Calculated properties

Within r2SCAN meta-GGA, BeZn2F6 (C222, #21) (remark: doubtful: the cell and its end members may not have kept one structure) is found to have a mixing energy relative to BeF2 and ZnF2 in the P6222 structure of 2.155 meV atom⁻¹.